ordered HgS0.5Te0.5 [R3m, No. 160] by DFT-PBE → density of states within about 0.2 eV of the Fermi level 0.074 states/eV per atom
HfVS4 [P2/m, No. 10] by r²SCAN+rVV10 → density of states within about 0.2 eV of the Fermi level 0.341 states/eV per atom, spin polarisation near the Fermi level 89.70 %, largest spin moment on one atom 1.243 μB